Computed values

Within SevenNet-0+D3(BJ) (machine-learned potential), In8TeS3Se4 (space group P3m1) (+1% uniaxial strain along [1-100]) is found to have an E(ε) − E(0) of 0.190 meV atom⁻¹ and a uniaxial stress (+ tensile, − compressive) of 0.339 GPa.
Within PET-OMAD-S (machine-learned potential), a sheet of NbO2 (+0.8% uniaxial strain along a shortest lattice vector) is found to have an E(ε) − E(0) of 0.552 meV atom⁻¹ and a 2D uniaxial stress σ (positive in tension) of 0.938 N/m.
ordered AlAs0.8Sb0.2 (space group I-4m2) (-0.5% biaxial strain in the (001) plane) was studied in PET-MAD-S 1.6 (machine-learned potential), where its E(ε) − E(0) equals 0.369 meV atom⁻¹ and its average in-plane normal stress (+ tensile, − compressive) equals -0.491 GPa.
Within SevenNet-0 (machine-learned potential), beta-K2CO3 (+1.5% uniaxial strain along [010]) is found to have an E(ε) − E(0) of 0.566 meV atom⁻¹ and a uniaxial stress (+ tensile, − compressive) of 0.727 GPa.